{"formula": "NH2NH on Ru(0001) with 1.3 chd nm⁻² preadsorbed", "case": "1.59 nm² cell, chd: 1,3-cyclohexadiene", "xc": "rev-vdW-DF2", "remark": "the search may have missed a lower arrangement of the layer", "net QTAIM charge on the adsorbate [e]": -0.30, "ΔΦ (after minus before adsorption) [eV]": -0.46, "highest harmonic vibrational frequency of the adsorbate [cm^-1]": 3347}
{"formula": "α-cristobalite SiO2(101) with a single-silanol density of 4.9 nm⁻²", "case": "band of the symmetric C-H stretch of CH3 bonded to O (one mode per cell) at the reacting site after the step O-HfCl3* + MeOH → O-HfCl2(OMe)* + HCl (earlier: HfCl4 binds at O-H and loses Cl as HCl), in-plane cell area of 1.6 nm²", "xc": "DFT-PBEsol", "remark": "not checked against measurements; the product may have lower forms; rough, from few k-points", "infrared band strength per cell, summed over the two in-plane axes [km/mol]": 52}
{"formula": "tungsten hemicarbide", "sg": "P-31m", "case": "Ir-on-W substitution", "xc": "RPBE on r²SCAN geometries", "remark": "not checked against measurements", "solution energy of Ir relative to bulk Ir and bulk W [eV]": 1.12}
{"formula": "InSb (F-43m) with Bi on 6.25% of the Sb sites (9.0×10²⁰ cm⁻³)", "case": "periodic array of neutral dopants, at the undoped r2SCAN+rVV10 lattice, no spin-orbit coupling", "xc": "LAK on r²SCAN geometries", "remark": "not checked against measurements", "change in VBM energy due to doping, with the host atom cores as reference [eV]": 0.035, "spectral weight retained by the valence band edge [%]": 99, "Bi contribution to the valence band maximum [%]": 5.3, "CBM shift upon doping, with host-core alignment [eV]": -0.060, "Bloch character retained by the conduction band edge [%]": 99, "percentage contribution of bismuth to the conduction band minimum (CBM) [%]": 3.0}
{"formula": "reaction Ti(CH3)(NH2)Cp2* → Ti(NH2)Cp2* + CH3* on N/Ti-terminated TiN(100)", "xc": "harmonic transition-state theory on rev-vdW-DF2", "remark": "this method missed its lab check on barriers; only an estimate, as no saddle converged", "decadic logarithm of the forward rate coefficient in s⁻¹ at 200 °C": 8.7, "decadic logarithm of the forward rate coefficient in s⁻¹ at 300 °C": 9.4, "decadic logarithm of the forward rate coefficient in s⁻¹ at 400 °C": 9.9, "log10 of the site-normalized backward rate constant in s⁻¹ at unit coverages, 300 °C": 3.3}
{"formula": "chlorine-passivated Si0.5Ge0.5(100)-2×1 surface with a single Cl bonded to every dimer atom", "case": "etch step (*Ge)(*Si)(*SiCl)GeCl + H(g) → (*Ge)(*SiCl)GeHCl + *Si• (H• breaking the Ge-Si back bond, from the Ge side), at a site with one Ge that starts bonded to Cl at 2.16, Si at 2.41, Si at 2.47 and Ge at 2.44 Å, whose 2.41 Å bond breaks, 1.22 nm² cell", "xc": "r²SCAN+rVV10", "remark": "one random arrangement of the alloy; other bonds change too", "zero-point term in the energy of reaction, referenced to the separated reactants [eV]": 0.17}
{"formula": "freestanding ZrO2 membrane with (100) faces and 6 cation layers, derived from the polar oIII polymorph (Pca2_1)", "case": "polar axis c, 1×2 cell, bare, doped with 1 Al for Zr and 1 F for O per 51 Å² cell, dopants in the middle layers", "xc": "r²SCAN+rVV10", "remark": "not checked against measurements; the doped film is only metastable; the k-mesh can miss a band edge", "E_vac − E_VBM at the surface with the higher E_vac [eV]": 7.59, "E_vac − E_VBM at the surface with the lower E_vac [eV]": 7.54, "electron affinity of the surface with the higher vacuum level [eV]": 3.57, "electron affinity χ at the face with the lower vacuum level [eV]": 3.52, "calculated bandgap (counting any surface states) [eV]": 4.02}
{"formula": "reaction AlH(hfac)* → Al(hfac)* + H* on Cu(111)", "case": "hfac: hexafluoroacetylacetonate", "xc": "harmonic transition-state theory on optB88-vdW//rev-vdW-DF2", "remark": "the same calculation in rev-vdW-DF2 missed its lab check on barriers", "decadic logarithm of the forward rate coefficient in s⁻¹ at 200 °C": 11.2, "decadic logarithm of the forward rate coefficient in s⁻¹ at 300 °C": 11.6, "decadic logarithm of the forward rate coefficient in s⁻¹ at 400 °C": 11.9, "log10 of the site-normalized backward rate constant in s⁻¹ at unit coverages, 300 °C": 11.4}
{"formula": "O vacancy near the interface of SiO2 on Si0.25Ge0.75(001) at its own lattice constant", "case": "0.1 Å into the Si0.25Ge0.75 from interface 1, total charge 0, reaction: Si-Si + H2 → Si-H + H-Si", "xc": "r²SCAN + harmonic transition-state theory", "remark": "one path at one site in one model; may include a change elsewhere in the stack; the reactants have a lower arrangement; only H's modes are counted; no tunnelling; not checked against measurements", "forward kinetic isotope effect, k_H/k_D, at 125 °C": 2.0, "forward kinetic isotope effect, k_H/k_D, at 400 °C": 2.0}
{"formula": "a free-standing (100) film of 6 cation layers cut from polar orthorhombic (Pca21) Hf0.5Zr0.5O2", "case": "polar axis c, Hf and Zr in alternate planes, with 2 × (O replaced by NH) on each face per 26 Å² cell", "xc": "HSE06 on r²SCAN+rVV10 geometries", "remark": "not checked against measurements; the bare film is only metastable; sensitive to the arrangement of H", "ΔIP vs. bare film (bulk VBM reference, mean of both surfaces) [eV]": -2.08}
{"formula": "Si(100)-(2×1), with one H on each dimer atom", "case": "reaction Si-H* + Ge2H6 → Si-GeH3* + GeH4 (ligand exchange on a hydrogen-ended surface; GeH3 = germyl), 1.18 nm² cell", "xc": "HSE06-D3(BJ)//r²SCAN+rVV10 with a CCSD(T) cluster correction", "remark": "not checked against measurements", "reactant adsorption energy (negative if bound) [eV]": -0.49, "reaction energy from separated reactants to separated products [eV]": 1.21, "E(adsorbed products before desorption) − E(separated reactants) [eV]": 0.99, "ΔE_des (gaseous product) [eV]": 0.22}
{"formula": "4-layer stack of H-MoTe2 in AbA BcB CbC BaB stacking", "case": "stacking listed bottom to top, anions in uppercase", "xc": "rev-vdW-DF2", "remark": "not checked against measurements; sensitive to the choice of valence shells", "interlayer binding energy per van der Waals gap [meV Å⁻²]": 23.20}
{"formula": "amorphous In-Ga-Zn oxide (In:Ga:Zn = 2:1:3)", "case": "O atom (bonded to 1 In and 3 Zn at 1.95 to 2.39 Å), defect-free, quenched sample 3", "xc": "r²SCAN with semicore states", "remark": "such values missed their lab check; a learned potential made the glass", "¹⁷O C_Q [MHz]": -2.27}
{"formula": "O vacancy with 2 N in place of 2 O beside it near the interface of amorphous Al2O3 on bixbyite In2O3(001)", "case": "in bixbyite In2O3, 0.0 Å from interface 1", "xc": "hybrid DFT (HSE06)", "remark": "one site in one model; involves a charge at which two N have bonded as N2 or its anion; this method missed its lab check", "a_iso (115In, atom with the most spin, q = +5) [MHz]": 4970.8}
{"formula": "HfO2 (amorphous, surface OH: 6.7 nm⁻²)", "case": "band of the Hf-Cl stretch of Cl bonded to Hf (the lower in wavenumber of 2 such; one mode per cell) at the reacting site after the step O-HfCl3* + H2O → O-HfCl2(OH)* + HCl (earlier: HfCl4 binds at O-H and loses Cl as HCl), in-plane cell area of 1.2 nm²", "xc": "r²SCAN+rVV10", "remark": "such values missed their lab check in r2SCAN+rVV10; one small patch, and a learned potential made the glass; the product may have lower forms; less sure, as it couples to atoms that were held", "harmonic frequency [cm^-1]": 313, "harmonic wavenumber after deuteration (H → D) [cm^-1]": 312}
{"formula": "C substituting for Si at the coincidence interface of tetragonal MoSi2(110) with N-terminated TiN(111)", "case": "one solute atom per 0.71 nm², matched at 4:9 surface cells, rotated by 0.1°, TiN strained by 0.9% and 0.6%", "xc": "DFT-PBEsol", "remark": "the same calculation in r2SCAN missed its lab check; an idealized interface, with no sites tried inside the TiN; the fracture surfaces are metastable", "Rice-Wang ΔW_sep per solute, solute retained on the cleaved TiN surface (< 0 embrittling) [eV]": -0.66}